| Crystal | Functional | Remark | log10(k_des/s⁻¹) at 200 °C | log10(k_des/s⁻¹) at 300 °C | log10(k_des/s⁻¹) at 400 °C |
|---|---|---|---|---|---|
| surface-bound Si(CH₃)₃(OC(CH₃)(CHC(CH₃)(O))) on Co(0001) | detailed balance with unit sticking on optB88-vdW//rev-vdW-DF2 | the same calculation in rev-vdW-DF2 missed its lab check on binding energies | -0.2 | 3.5 | 6.0 |